Calculated properties

Compound; Symmetry; System; Theory; Electron effective mass m* [mₑ]
orthorhombic BeBrCl; Ima2; -; r2SCAN+D3(BJ); 0.56
Ca3AlNbO7; I4mm; -; PBEsol; 0.40
orthorhombic MgZn2O3; Cmc21; +3% biaxial strain in the (001) plane; mBJ; 0.38
SnPtS4; -; freestanding sheet; PBEsol; 0.50